Computed values

Formula; Space group; Case; Theory; Theoretical bandgap energy [eV]
Mg4RhAu2Ag; R-3m; (11-20) slab, film 6.8 angstroms in thickness; HSE06; 0.00